Calculated properties

According to PBEsol, tetragonal Ti4ScHf3P4 (space group I4mm) has a lowest optical phonon at the zone centre (negative if imaginary) of 114.5 cm⁻¹.
According to r²SCAN, orthorhombic Sn2S3Se (space group Ima2) (-3% biaxial strain in the (001) plane, other dimensions held) has a theoretical band gap of 0.89 eV.
According to vdW-DF-cx, CuSn2 (space group Fm-3m) (on the lattice of IrSn2) has a lowest optical phonon at the zone centre (negative if imaginary) of 121.3 cm⁻¹.
At the SCAN level, tetragonal RuVNb4 (space group P4/mmm) shows a density of states within about 0.2 eV of the Fermi level of 0.876 states/eV per atom.
According to PBEsol, Mg2InN (space group R-3m) has a lowest optical phonon at the zone centre (negative if imaginary) of 46.08 cm⁻¹, a resistivity from phonons at 300 K (in the basal plane) of 20.70 μΩ cm, a resistivity from phonons at 300 K (along c) of 144.1 μΩ cm, an electron-phonon coupling constant λ of 0.615 and an electrons' mean free path at 300 K of 6.273 nm.
According to WC, orthorhombic Zn3MgTe4 (space group Amm2) has a volume of 30.0 Å³/atom.
According to LDA, tetragonal CuHfSiP (space group P4/nmm) has a volume of 14.3 Å³/atom.
At the LDA level, orthorhombic SnHgAg2Se2Te2 (space group Fmm2) shows a density of states within about 0.4 eV of the Fermi level of 0.173 states/eV per atom.
According to r2SCAN+rVV10, tetragonal InAg2Ni (space group I4/mmm) has a volume of 16.1 Å³/atom.
According to HSE06, orthorhombic FeNa2Br4 (space group Cmmm) has a theoretical band gap of 3.91 eV.
At the r2SCAN+rVV10 level, triclinic NbTa3As4O4 (space group P1) shows a formation energy of -1.42 eV/atom.
At the r2SCAN+D3(BJ) level, rhombohedral TiZrHfTe6 (space group R3) shows a volume of 29.6 Å³/atom.
At the PBEsol+DMFT level, monoclinic Ga3CuIn2O6 (space group C2/m) (+3% biaxial strain in the (001) plane) shows a largest lasting moment of a d shell in the paramagnet of 0.014 μB, a largest instantaneous moment of a d shell of 0.309 μB and a mass enhancement of the quasiparticles of 1.001.
At the HSE06 level, monoclinic SnCa2SeS2 (space group C2) shows a theoretical band gap of 1.86 eV.
At the r²SCAN level, CsHgBiF6 (space group P312) (remark: doubtful) shows a hole mass (harmonic mean over directions) of 5.309 m_e.
According to PET-OMat-S (machine-learned potential), tetragonal Sn3CuBa (space group I4mm) has a shear modulus (Hill average) of 16.53 GPa, a Young's modulus (Hill average) of 44.37 GPa, an elastic constant C11 of 61.27 GPa, an elastic constant C12 of 46.11 GPa, an elastic constant C13 of 34.69 GPa and an elastic constant C33 of 67.97 GPa.